DFT results

- sinoite (disilicon dinitride oxide), antisite N on the O sublattice, charge +1, spin 1, about Cs symmetry, nucleus: N with 3 Si at 1.70 to 1.74 Å, 2.71 Å from the atom with the most spin, mean of 2 alike: DD-PBE0 on HSE06 geometries (remark: HSE06, which gave the structure, may spread the hole too far) isotropic ¹⁴N hfcc 3.48 MHz, ¹⁴N anisotropic hyperfine constant b (A∥ = a + 2b) 1.99 MHz, e²Qq/h (¹⁴N) -1.89 MHz, integrated spin magnetization in the atom's Voronoi volume 0.068 electrons
- beta-Si3N4 in P63/m, B on Si's site next to B on Si's site, charge -1, spin 1/2, about Cs symmetry, nucleus: N with 2 B at 1.71 to 1.73 Å and 1 Si at 1.81 Å, with the most spin: HSE isotropic ¹⁴N hfcc 37.2 MHz, ¹⁴N anisotropic hyperfine constant b (A∥ = a + 2b) 39.9 MHz, e²Qq/h (¹⁴N) 3.46 MHz, electric field gradient asymmetry parameter 0.05, integrated spin magnetization in the atom's Voronoi volume 0.822 electrons, atomic s spin population ρs (PAW sphere) 0.024 electrons
- hexagonal gallium nitride, complex formed by Ge substituting for Ga and a missing Ga atom, charge 0, spin 1, about C1 symmetry, nucleus: N with 3 Ga at 1.92 to 1.93 Å, with the most spin: HSE isotropic ¹⁴N hfcc 18.3 MHz, ¹⁴N anisotropic hyperfine constant b (A∥ = a + 2b) 19.3 MHz, e²Qq/h (¹⁴N) 4.20 MHz, electric field gradient asymmetry parameter 0.03, integrated spin magnetization in the atom's Voronoi volume 0.850 electrons, atomic s spin population ρs (PAW sphere) 0.024 electrons
- 4H-silicon carbide, complex formed by As substituting for Si and a N interstitial, 4H polytype, charge +1, spin 1/2, on the quasi-cubic site of Si, about C1 symmetry, nucleus: N with 1 C at 1.35 Å and 2 Si at 1.70 to 1.72 Å, part of the defect, 1.35 Å from the atom with the most spin: HSE isotropic ¹⁴N hfcc -2.23 MHz, ¹⁴N anisotropic hyperfine constant b (A∥ = a + 2b) 5.05 MHz, e²Qq/h (¹⁴N) -3.43 MHz, electric field gradient asymmetry parameter 0.25, integrated spin magnetization in the atom's Voronoi volume 0.078 electrons, integrated p spin density inside the atomic PAW sphere 0.046 electrons